DFT results

gaseous IrCl(PF3)2, name: chlorobis(trifluorophosphine)iridium | binary-encounter-Bethe (BEB) theory on Hartree-Fock orbitals with an ωB97M-V threshold (remark: not checked against measurements; Hartree-Fock's electronic state may differ from DFT's) | maximum total ionisation cross section by electron impact: 17.5 Å² | electron ionization (EI) cross-section peak energy: 97 eV